Calculated properties

crystal & space group & system & method & remark & calculated minimum direct band gap [eV] & observed \\
\hline
NaYbSe2 & R-3m & - & HSEsol & 4f levels left out & 3.851 & - \\
CaCdC2O6 & R-3 & - & mBJ & - & 7.016 & - \\
GeCO4 & C2 & - & LDA & - & 3.882 & - \\
CdCl2 & - & sheet & LDA & - & 4.217 & - \\
zirconium oxide & P4$_{2}$/nmc & [110], [001] shear strain component = +1.12% & HSE06@PBE & - & 6.206 & ZrO2 (tetragonal, P42/nmc): smallest direct gap 5.87 eV (film, nanostructure, 5 nm layers in Al2O3 nanolaminate, Al2O3 absorption subtracted, optical transmission and reflection) \\
Sn$_{2}$SiGeO$_{8}$ & Cmmm & at 8 GPa & LDA & - & 1.560 & - \\
rock-salt ZnO & Fm-3m & -3% biaxial strain in the (110) plane & HSE06@PBE & - & 3.381 & unstrained ZnO (P63mc): band gap 3.2 eV (bulk) \\
SiGe & P3m1 & - & GGA-PBEsol & - & 0.455 & - \\